Computed values

Crystal & Symmetry & System & Functional & Remark & Result \\
\hline
orthorhombic VTaSi$_{4}$ & #22 & - & PET-OMat-S (machine-learned potential) & - & volume 13.9 Å³/atom \\
orthorhombic Ta$_{3}$As$_{2}$P(010) slab & #44 & 10.2 Å thick layer & PBEsol & - & work function 4.76 eV \\
trigonal Pt$_{6}$Ge$_{2}$Si & #157 & neutral Si$_{Pt}$ (11-fold site), 27-atom cell, chemical potentials of the pure elements & vdW-DF-cx & doubtful: it includes the strain energy of another functional's geometry & formation energy 1.15 eV \\
orthorhombic Ti$_{2}$N$_{2}$O(010) slab & #36 & 6.0 Å thick layer & PBEsol & - & ionization energy 4.83 eV \\